CeFe4As12 (Im-3): theory against experiment

Lattice constant a: calculated: GGA-PBEsol 8.205 Å | expt.: 8.296 Å (filled skutterudite)
Band gap: calculated: r²SCAN 0.00 eV | expt.: 0.01 eV (filled skutterudite, polycrystal, from resistivity; single crystal metallic above 150 K, electrical resistivity)